KFeBr3 (Pnma) was studied in r2SCAN+U+rVV10, where its energy separation to the next valence band of the same spin equals 0.03 eV.

(NH4)2CuF4·2H2O (C2/c) was studied in r2SCAN+rVV10, where its energy separation to the next valence band of the same spin equals 0.00 eV.

Within r2SCAN+U, Fr2KCrF6 (Fm-3m) is found to have an energy separation to the next valence band of the same spin of 0.00 eV and an energy separation between the spin-up and spin-down valence-band maxima of 2.21 eV.

CsF6LiMo (C2) was studied in r2SCAN+U, where its energy separation to the next valence band of the same spin equals 0.00 eV and its energy separation between the spin-up and spin-down valence-band maxima equals 2.82 eV.

Cs2MgNp2S6 (C2/m) was studied in r2SCAN+rVV10, where its energy separation to the next valence band of the same spin equals 0.00 eV.

Br4Cl2PaTl2 (C2/m) was studied in r2SCAN+rVV10, where its energy separation to the next valence band of the same spin equals 2.43 eV and its energy separation between the spin-up and spin-down valence-band maxima equals 2.48 eV.

Within r2SCAN+U, Ca3CoO6Rh (P-1) is found to have an energy separation to the next valence band of the same spin of 0.01 eV.

Within r²SCAN, GaIrLi4O6 (C2) is found to have an energy separation to the next valence band of the same spin of 0.36 eV.

GeIrO6Tl (P-31c) was studied in r²SCAN, where its energy separation to the next valence band of the same spin equals 0.30 eV.

Within r2SCAN+U, Sr2CoCmO6 (P-1) is found to have an energy separation to the next valence band of the same spin of 0.33 eV.

Within r²SCAN, potassium hexafluororhodate(IV) (P-3m1) is found to have an energy separation to the next valence band of the same spin of 0.00 eV.

GaLiO8V4 (I-4) was studied in r2SCAN+U, where its energy separation to the next valence band of the same spin equals 0.00 eV.